Simulation summary

formula; case; method; remark; only stable charge [e]
InSb; La_In defect; r2SCAN+rVV10 with HSE06 band edges; this method missed its lab check; 0.00
α-SnO; Pt_i defect; r2SCAN+rVV10 with HSE06 band edges; "a lower state may be missing; a further charge may be stable; this method missed its lab check"; 0.00
InP; Sb_P defect; r2SCAN+rVV10 with HSE06 band edges; -; 0.00